Simulation summary

Compound	Symmetry	Theory	Result
Ga3Sn(BO3)4	R32	r2SCAN	B–O nearest-neighbor distance 1.37 Å; Ga–O nearest-neighbor distance 1.94 Å; Sn–O nearest-neighbor distance 2.33 Å
Tl2BiSbTe4	P2/m	r²SCAN+rVV10	Sb–Te nearest-neighbor distance 3.10 Å; Bi–Te nearest-neighbor distance 3.14 Å; Tl–Te nearest-neighbor distance 3.35 Å
Ga4Al3	P63/m	r2SCAN	Ga–Al nearest-neighbor distance 2.73 Å; closest Ga–Ga contact distance 2.77 Å
La3Cu4Sb4O2	I4/mmm	r2SCAN	La–O nearest-neighbor distance 2.42 Å; Cu–Sb nearest-neighbor distance 2.58 Å; La–Sb nearest-neighbor distance 3.36 Å
C24H28LiN8S4Sm	I-4	r²SCAN+rVV10	C–H nearest-neighbor distance 1.08 Å; C–N nearest-neighbor distance 1.34 Å; C–S nearest-neighbor distance 1.72 Å; Li–N nearest-neighbor distance 2.29 Å; Sm–N nearest-neighbor distance 2.62 Å
Y2Rh5As2	P4/mmm	r2SCAN	Rh–As nearest-neighbor distance 2.35 Å; closest Rh–Rh contact distance 2.91 Å; Y–Rh nearest-neighbor distance 2.91 Å
Cs2SrZn2Se4	C2/m	r²SCAN+rVV10	Zn–Se nearest-neighbor distance 2.39 Å; Sr–Se nearest-neighbor distance 3.05 Å; Cs–Se nearest-neighbor distance 3.58 Å
Rb6I3BrCl2	C2/m	r²SCAN+rVV10	Rb–Cl nearest-neighbor distance 3.34 Å; Rb–Br nearest-neighbor distance 3.42 Å; Rb–I nearest-neighbor distance 3.57 Å
Ba2Zn3Sn	Fmmm	r2SCAN	closest Zn–Zn contact distance 2.59 Å; Zn–Sn nearest-neighbor distance 2.71 Å; Ba–Zn nearest-neighbor distance 3.47 Å
ScMgCu4In2	P4/mmm	r2SCAN	Cu–In nearest-neighbor distance 2.74 Å; Mg–Cu nearest-neighbor distance 2.74 Å; Sc–Cu nearest-neighbor distance 2.75 Å
VWCr	Cmcm	r2SCAN	W–Cr nearest-neighbor distance 2.56 Å; V–Cr nearest-neighbor distance 2.57 Å
C5H8N12O5	P-1	r²SCAN+rVV10	H–N nearest-neighbor distance 1.03 Å; O–N nearest-neighbor distance 1.22 Å; C–N nearest-neighbor distance 1.31 Å; closest N–N contact distance 1.31 Å; C–O nearest-neighbor distance 1.36 Å